DFT results

Calculations on the gas-phase protolysis GeCl2(NH2)2 + NH3 → GeCl(NH2)3 + HCl with ωB97X-D3(BJ) yield a distance between the newly bonded Ge and N atoms in the first product of 1.82 Å, a BO_Mayer(Ge–N) of the new bond in product 1 of 1.16, a Hirshfeld charge of Ge in the first product of 0.52 e, a H–Cl internuclear separation for the new bond in the second-listed product of 1.28 Å and a MBO of the newly formed H–Cl bond in product 2 of 0.99.